First-principles data

According to HSE06, interstitial Au in monoclinic HfO2 (P21/c) (charge 0, spin 1/2, about C1 symmetry, nucleus: O with 3 Hf at 2.12 to 2.23 Å and 1 Au at 2.26 Å, 2.26 Å from the atom with the most spin) (remark: this charge is never the stable one) has a Np↑ − Np↓ in the atom's PAW sphere of 0.160 electrons.
According to HSE06, the Ag(i) defect in quartz (silica) (P3_221) (charge 0, spin 1/2, about C2 symmetry, nucleus: O with 2 Si at 1.63 to 1.64 Å and 1 Ag at 2.36 Å, 2.36 Å from the atom with the most spin, mean of 2 alike) (remark: this charge is never the stable one) has a Np↑ − Np↓ in the atom's PAW sphere of 0.007 electrons.
According to HSE06, the Vac(Si) defect in beta-silicon nitride (charge -3, spin 1/2, about Cs symmetry, nucleus: N with 2 Si at 1.66 Å, 2.64 Å from the atom with the most spin) has a Np↑ − Np↓ in the atom's PAW sphere of 0.093 electrons.
According to HSE06, the (Li(Zn)–Si(Ga)) defect complex in IGZO (P2/m) (Ga and Zn ordered in rows, charge +1, spin 1/2, about C1 symmetry, nucleus: O with 1 Ga at 1.92 Å, 1 Li at 2.02 Å and 1 Zn at 2.03 Å, with the most spin) has a Np↑ − Np↓ in the atom's PAW sphere of 0.683 electrons.
According to HSE06, the (N(O)–Vac(O)) defect complex in α-alumina (R-3c) (charge +2, spin 1/2, about C1 symmetry, nucleus: N with 4 Al at 1.86 to 2.21 Å, part of the defect and with the most spin) has a Np↑ − Np↓ in the atom's PAW sphere of 0.533 electrons.